First-principles data

formula  symmetry  theory  result
MgTaRhIr  F-43m  DFT-r2SCAN  nearest neighbours (Mg–Ir) 2.71 Å; nearest neighbours (Mg–Rh) 2.71 Å; nearest neighbours (Ta–Rh) 2.71 Å
Pd4Au2Al  P1, #1  DFT-r2SCAN  mean Bader charge (Pd) -0.36 e; mean Bader charge (Au) -0.23 e; mean Bader charge (Al) 1.90 e
LaIrCl  P-3m1  DFT-HSE06  theoretical band gap 0.00 eV
SrCaRh2Zn  Imm2, #44  DFT-r2SCAN  mean Bader charge (Sr) 1.25 e; mean Bader charge (Ca) 1.32 e; mean Bader charge (Rh) -1.24 e; mean Bader charge (Zn) -0.09 e